Within HSE06 on r2SCAN geometries, an O atom (bonded to 2 Ga and 1 Zn; 2.80 Å from the defect) at an O vacancy holding two H (charge 0; as two H on metals; the missing O was bonded to 2 Ga and 1 Zn; nearest metals Ga at 1.7 Å, Ga at 2.0 Å, Zn at 2.4 Å, Zn at 3.0 Å and Zn at 3.3 Å) in amorphous Ga-Zn-O with Ga:Zn = 1:1 (remark: such values missed their lab check; a learned potential made the glass) is found to have a quadrupole coupling C_Q of ¹⁷O of 5.46 MHz.

An O atom (bonded to 2 Ga and 1 Zn; 3.05 Å from the defect) at an O vacancy holding one H (charge +1; as H on metal; the missing O was bonded to 1 Ga and 2 Zn; nearest metals Ga at 1.7 Å, Zn at 1.9 Å, Zn at 3.3 Å, Zn at 3.3 Å and Ga at 3.3 Å) in amorphous Ga-Zn-O with Ga:Zn = 1:2 was studied in HSE06 on r2SCAN geometries (remark: such values missed their lab check; a learned potential made the glass), where its quadrupole coupling C_Q of ¹⁷O equals 5.68 MHz.

Within LAK on r2SCAN geometries, an O atom (bonded to 3 In and 1 Zn; 2.32 Å from the defect) at an O vacancy (charge 0; the missing O was bonded to 3 In; nearest metals In at 2.3 Å, In at 2.3 Å, In at 2.4 Å, In at 2.8 Å and In at 3.2 Å) in amorphous In-Zn-O with In:Zn = 5:1 (remark: such values missed their lab check; a learned potential made the glass; the sign means little, as η is near 1) is found to have a quadrupole coupling C_Q of ¹⁷O of -2.81 MHz.

Within HSE06 on r2SCAN geometries, an O atom (bonded to 1 In and 3 Zn; 3.34 Å from the defect) at an O vacancy (charge 0; the missing O was bonded to 1 Ga and 3 Zn; nearest metals Ga at 1.4 Å, Zn at 1.7 Å, Zn at 1.8 Å, Zn at 2.5 Å and Zn at 3.5 Å) in amorphous In-Ga-Zn oxide (In:Ga:Zn = 1:3:6) (remark: such values missed their lab check; a learned potential made the glass) is found to have a quadrupole coupling C_Q of ¹⁷O of 1.21 MHz.

Within LAK on r2SCAN geometries, an O atom (bonded to 3 Ga; 3.14 Å from the defect) at an O vacancy (charge 0; the missing O was bonded to 3 Ga; nearest metals Ga at 1.4 Å, Ga at 1.7 Å, Ga at 2.1 Å, Ga at 3.1 Å and Ga at 3.6 Å) in amorphous In-Ga oxide (In:Ga = 1:5) (remark: such values missed their lab check; a learned potential made the glass) is found to have a quadrupole coupling C_Q of ¹⁷O of 5.33 MHz.

Within LAK on r2SCAN geometries, an O atom (bonded to 1 In and 2 Ga; 2.87 Å from the defect) at an O vacancy with one H 2.1 Å away (charge -1; as H on metal; the missing O was bonded to 2 In and 1 Ga; the metals nearest to the vacant site are Ga at 1.6 Å, In at 2.0 Å, In at 2.2 Å, In at 3.7 Å and Ga at 3.7 Å) in amorphous In-Ga-O with In:Ga = 1:1 (remark: such values missed their lab check; a learned potential made the glass; it may ionize in a larger cell; metals trap two of the electrons, and in HSE06 such forms are almost never as stable as charge +1) is found to have a quadrupole coupling C_Q of ¹⁷O of 5.18 MHz.

An O atom (bonded to 2 In and 2 Zn; 2.70 Å from the defect) at an O vacancy holding one H (charge -1; as H on metal; the missing O was bonded to 2 In and 2 Zn; nearest metals In at 1.7 Å, In at 2.1 Å, Zn at 2.3 Å, Zn at 2.3 Å and In at 3.2 Å) in amorphous In-Ga-Zn oxide (In:Ga:Zn = 4:2:3) was studied in r2SCAN (remark: such values missed their lab check; a learned potential made the glass; metals trap two of the electrons, and in HSE06 such forms are almost never as stable as charge +1), where its quadrupole coupling C_Q of ¹⁷O equals 2.72 MHz and its field-gradient asymmetry η equals 0.65.

Within HSE06 on r2SCAN geometries, an O atom (bonded to 1 In, 1 Ga and 1 Zn; 3.79 Å from the defect) (the higher in coupling of 2 such) at interstitial H (charge +1; as a hydroxyl; nearest metals Zn at 2.5 Å, Zn at 2.5 Å, Zn at 2.6 Å, In at 2.7 Å and In at 3.2 Å) in amorphous In-Ga-Zn oxide (In:Ga:Zn = 2:1:3) (remark: such values missed their lab check; a learned potential made the glass; includes a lasting rearrangement of the glass) is found to have a quadrupole coupling C_Q of ¹⁷O of 5.30 MHz.

An O atom (bonded to 2 Ga and 2 Zn; 2.86 Å from the defect) at an O vacancy holding one H (charge +1; as H on metal; the missing O was bonded to 3 In and 1 Zn; nearest metals Zn at 1.9 Å, In at 2.1 Å, In at 2.2 Å, In at 2.8 Å and Zn at 3.0 Å) in amorphous indium gallium zinc oxide with an atomic ratio of In:Ga:Zn = 5:1:3 was studied in LAK on r2SCAN geometries (remark: such values missed their lab check; a learned potential made the glass), where its quadrupole coupling C_Q of ¹⁷O equals 1.41 MHz.

An O atom (bonded to 1 In and 2 Ga; 2.75 Å from the defect) at an O vacancy holding one H (charge -1; as H on metal; the missing O was bonded to 2 In and 2 Ga; nearest metals Ga at 1.8 Å, In at 2.4 Å, Ga at 2.5 Å, In at 3.1 Å and In at 3.3 Å) in amorphous indium gallium zinc oxide with an atomic ratio of In:Ga:Zn = 2:3:1 was studied in LAK on r2SCAN geometries (remark: such values missed their lab check; a learned potential made the glass; it may ionize in a larger cell; metals trap two of the electrons, and in HSE06 such forms are almost never as stable as charge +1), where its quadrupole coupling C_Q of ¹⁷O equals 4.04 MHz.

Within LAK on r2SCAN geometries, an O atom (bonded to 1 In and 3 Zn; 3.33 Å from the defect) at an O vacancy holding two H (charge 0; as two H on metals; the missing O was bonded to 4 Zn; nearest metals Zn at 1.9 Å, Zn at 1.9 Å, Zn at 2.3 Å, Zn at 2.4 Å and Zn at 3.1 Å) in amorphous In-Zn oxide (In:Zn = 1:5) (remark: such values missed their lab check; a learned potential made the glass) is found to have a quadrupole coupling C_Q of ¹⁷O of 1.51 MHz.

Within r2SCAN with semicore states, an O atom (bonded to 4 Zn at 1.95 to 2.10 Å) in amorphous In-Zn-O with In:Zn = 1:2 (sample 6, generated by quenching, no defect introduced) (remark: such values missed their lab check; a learned potential made the glass) is found to have a quadrupole coupling C_Q of ¹⁷O of 1.97 MHz.

An O atom (bonded to 3 In and 1 Ga; 3.32 Å from the defect) at interstitial H (charge -1; as H on metal; nearest metals Ga at 1.7 Å, In at 2.0 Å, Ga at 2.6 Å, In at 3.6 Å and Ga at 3.7 Å) in amorphous In-Ga-O with In:Ga = 3:1 was studied in HSE06 on r2SCAN geometries (remark: such values missed their lab check; a learned potential made the glass; usually not the lowest form at this charge), where its quadrupole coupling C_Q of ¹⁷O equals -2.88 MHz.

Within LAK on r2SCAN geometries, an O atom (bonded to 1 Ga and 2 Zn; 3.33 Å from the defect) at an O vacancy with one H 2.1 Å away (charge -1; as H on metal; the missing O was bonded to 1 In, 1 Ga and 1 Zn; the metals nearest to the vacant site are Zn at 1.5 Å, Ga at 1.6 Å, In at 2.4 Å, Ga at 3.1 Å and Zn at 3.3 Å) in amorphous In-Ga-Zn oxide (In:Ga:Zn = 1:3:2) (remark: such values missed their lab check; a learned potential made the glass; the structure isn't a minimum in HSE06; metals trap two of the electrons, and in HSE06 such forms are almost never as stable as charge +1) is found to have a quadrupole coupling C_Q of ¹⁷O of 5.13 MHz.

An O atom (bonded to 1 In and 2 Ga; 3.72 Å from the defect) at interstitial H (charge -1; as a hydroxyl; nearest metals Zn at 2.3 Å, In at 2.5 Å, Zn at 2.5 Å, In at 2.7 Å and In at 3.0 Å) in amorphous indium gallium zinc oxide with an atomic ratio of In:Ga:Zn = 3:1:1 was studied in r2SCAN (remark: such values missed their lab check; a learned potential made the glass; metals trap two of the electrons, and in HSE06 such forms are almost never as stable as charge +1), where its quadrupole coupling C_Q of ¹⁷O equals 5.12 MHz and its field-gradient asymmetry η equals 0.64.

Within r2SCAN with semicore states, an O atom (bonded to 3 Ga at 1.84 to 1.93 Å) (the higher in coupling of 2 such) in amorphous Ga-Zn-O with Ga:Zn = 2:1 (sample 5, generated by quenching, no defect introduced) (remark: such values missed their lab check; a learned potential made the glass) is found to have a quadrupole coupling C_Q of ¹⁷O of 5.83 MHz.

An O atom (bonded to 2 In and 1 Ga; to 1 In and 2 Ga without the defect; 3.13 Å from the defect) at an O vacancy (charge +2; the missing O was bonded to 1 In and 2 Ga; nearest metals In at 2.1 Å, Ga at 2.2 Å, Ga at 2.4 Å, Ga at 3.0 Å and Ga at 3.7 Å) in amorphous In-Ga oxide (In:Ga = 1:2) was studied in LAK on r2SCAN geometries (remark: such values missed their lab check; a learned potential made the glass; includes a lasting rearrangement of the glass), where its quadrupole coupling C_Q of ¹⁷O equals 1.90 MHz.

Within LAK on r2SCAN geometries, an O atom (bonded to 1 Ga and 2 Zn; 3.11 Å from the defect) at interstitial H (charge -1; as H on metal; nearest metals Ga at 1.7 Å, Zn at 1.7 Å, Zn at 2.7 Å, Ga at 3.3 Å and Ga at 3.3 Å) in amorphous InGaZnO4 (remark: such values missed their lab check; a learned potential made the glass; usually not the lowest form at this charge; includes a lasting rearrangement of the glass) is found to have a quadrupole coupling C_Q of ¹⁷O of 4.91 MHz.

An O atom (bonded to 3 Ga; 3.26 Å from the defect) at an O vacancy (charge 0; the missing O was bonded to 2 Ga and 1 Zn; nearest metals Ga at 1.2 Å, Ga at 1.6 Å, Zn at 2.5 Å, Ga at 3.1 Å and Ga at 3.3 Å) in amorphous Ga-Zn oxide (Ga:Zn = 5:1) was studied in LAK on r2SCAN geometries (remark: such values missed their lab check; a learned potential made the glass), where its quadrupole coupling C_Q of ¹⁷O equals 5.31 MHz.

Within LAK on r2SCAN geometries, an O atom (bonded to 3 In and 1 Zn; 3.23 Å from the defect) at interstitial H (charge +1; as a hydroxyl; nearest metals Ga at 2.5 Å, In at 2.7 Å, In at 3.0 Å, Zn at 3.0 Å and Ga at 3.1 Å) in amorphous indium gallium zinc oxide with an atomic ratio of In:Ga:Zn = 1:2:1 (remark: such values missed their lab check; a learned potential made the glass; the sign means little, as η is near 1) is found to have a quadrupole coupling C_Q of ¹⁷O of -1.51 MHz.

Within r2SCAN, an O atom (bonded to 1 In, 2 Ga and 1 Zn; 2.93 Å from the defect) at an O vacancy (charge 0; the missing O was bonded to 1 In, 1 Ga and 1 Zn; nearest metals Ga at 1.5 Å, In at 1.6 Å, Zn at 2.2 Å, Ga at 3.3 Å and Ga at 3.6 Å) in amorphous indium gallium zinc oxide with an atomic ratio of In:Ga:Zn = 1:4:1 (remark: such values missed their lab check; a learned potential made the glass) is found to have a quadrupole coupling C_Q of ¹⁷O of 3.60 MHz and a field-gradient asymmetry η of 0.69.

Within HSE06 on r2SCAN geometries, an O atom (bonded to 2 Ga and 1 Zn; 3.05 Å from the defect) at interstitial H (charge -1; as a hydroxyl; nearest metals Zn at 2.2 Å, Zn at 2.4 Å, Zn at 2.5 Å, In at 3.0 Å and In at 3.1 Å) in amorphous indium gallium zinc oxide with an atomic ratio of In:Ga:Zn = 3:2:1 (remark: such values missed their lab check; a learned potential made the glass; the structure isn't a minimum in HSE06; it may ionize in a larger cell; metals trap two of the electrons, and in HSE06 such forms are almost never as stable as charge +1) is found to have a quadrupole coupling C_Q of ¹⁷O of 6.04 MHz.

Within r2SCAN, an O atom (bonded to 2 In and 2 Zn; 2.93 Å from the defect) at interstitial H (charge +1; as a hydroxyl; nearest metals Zn at 2.4 Å, In at 2.5 Å, Zn at 2.5 Å, In at 2.6 Å and Zn at 2.7 Å) in amorphous indium gallium zinc oxide with an atomic ratio of In:Ga:Zn = 1:1:4 (remark: such values missed their lab check; a learned potential made the glass; includes a lasting rearrangement of the glass) is found to have a quadrupole coupling C_Q of ¹⁷O of -2.82 MHz and a field-gradient asymmetry η of 0.84.

Within LAK on r2SCAN geometries, an O atom (bonded to 1 In and 2 Zn at 1.85 to 2.06 Å) in amorphous In-Zn-O with In:Zn = 1:3 (sample 6, generated by quenching, no defect introduced) (remark: such values missed their lab check; a learned potential made the glass) is found to have a quadrupole coupling C_Q of ¹⁷O of 4.49 MHz.